DFT results

Y2CoAl8 in P4/mmm, tetragonal | r²SCAN | permittivity at 633 nm (ε1) 6.1 | permittivity at 633 nm (ε2) 25
Ni3CoSe8 in C2/m, monoclinic | r2SCAN+rVV10 | permittivity at 633 nm (ε1) -2.7 | permittivity at 633 nm (ε2) 23
BaRh2AsP in Cmcm, orthorhombic | r²SCAN | permittivity at 633 nm (ε1) 2.7 | permittivity at 633 nm (ε2) 10
Sr2PdGa2 in C2/m | r²SCAN | permittivity at 633 nm (ε1) -8.1 | permittivity at 633 nm (ε2) 14
ScAu6Zn5 in Cmmm | r²SCAN | permittivity at 633 nm (ε1) -19 | permittivity at 633 nm (ε2) 22
La3ScGe2 in Immm, orthorhombic | r²SCAN | permittivity at 633 nm (ε1) 1.5 | permittivity at 633 nm (ε2) 18
La2AgAu4Ga3 in P-4m2, tetragonal | r²SCAN | permittivity at 633 nm (ε1) -8.4 | permittivity at 633 nm (ε2) 15
Ca3Cu11 in Immm, orthorhombic | r²SCAN | permittivity at 633 nm (ε1) -9.8 | permittivity at 633 nm (ε2) 9.5
UAs (uranium arsenide) in R-3m, rhombohedral | r²SCAN | permittivity at 633 nm (ε1) 6.4 | permittivity at 633 nm (ε2) 8.8
Cs4AuSe in I41/amd, tetragonal | r²SCAN | permittivity at 633 nm (ε1) 2.7 | permittivity at 633 nm (ε2) 0.23
Sc5Ru3 in P4/mmm, tetragonal | r²SCAN | permittivity at 633 nm (ε1) 0.14 | permittivity at 633 nm (ε2) 17
Y6SbTe3S2 in C2/m | r2SCAN+rVV10 | permittivity at 633 nm (ε1) -0.21 | permittivity at 633 nm (ε2) 7.1
ScZr2Zn in I4/mmm, tetragonal | r²SCAN | permittivity at 633 nm (ε1) -4.4 | permittivity at 633 nm (ε2) 18
BaLaMn2O5 in P4/mmm, tetragonal | r2SCAN+U | permittivity at 633 nm (ε1) 3.5 | permittivity at 633 nm (ε2) 0.22
W3MoCr4 in P4/mmm, tetragonal | r²SCAN | permittivity at 633 nm (ε1) 7.7 | permittivity at 633 nm (ε2) 31
Sc2NiSi in P21/m, monoclinic | r²SCAN | permittivity at 633 nm (ε1) -1.5 | permittivity at 633 nm (ε2) 17
SrNbO3 in Cmcm, orthorhombic | r²SCAN | permittivity at 633 nm (ε1) 2.4 | permittivity at 633 nm (ε2) 0.66
BaNiIrZn in R3m, rhombohedral | r²SCAN | permittivity at 633 nm (ε1) 1.1 | permittivity at 633 nm (ε2) 13
Pd2PbBi in Cm, monoclinic | r²SCAN | permittivity at 633 nm (ε1) -9.8 | permittivity at 633 nm (ε2) 25
CaPdIn2 in Cmcm | r²SCAN | permittivity at 633 nm (ε1) -3.3 | permittivity at 633 nm (ε2) 15
Sr2MgCu4Ga3 in P-4m2, tetragonal | r²SCAN | permittivity at 633 nm (ε1) -12 | permittivity at 633 nm (ε2) 12
Sr2Rh3Ga5 in Ibam, orthorhombic | r²SCAN | permittivity at 633 nm (ε1) -6.5 | permittivity at 633 nm (ε2) 15
Sr2PdPt3Bi4 in P-4m2, tetragonal | r2SCAN+rVV10 | permittivity at 633 nm (ε1) -2.9 | permittivity at 633 nm (ε2) 12
LaIr4Se8 in R-3m, rhombohedral | r²SCAN | permittivity at 633 nm (ε1) 15 | permittivity at 633 nm (ε2) 7.2